Calculated properties

Q: What does r²SCAN give for Al2TaTi (C2/m, #12)?
A: The volume is 16 Å3/atom.

Q: What does r²SCAN give for Fe6Ru (C2/m, #12) (remark: doubtful: it includes the strain energy of another functional's geometry)?
A: The formation energy is 0.1 eV atom⁻¹.

Q: What does GGA-PBEsol give for Ni3Ag2SbO8 (R-3m, #166) (P = 4 GPa)?
A: The magnetization M is 0.2 μ_B/atom.

Q: What does vdW-DF-C09 give for NbLi6AsO8 (P2, #3) (+3% strain along the [010] axis, no transverse cell relaxation)?
A: The conduction-band effective mass is 1.32 mₑ.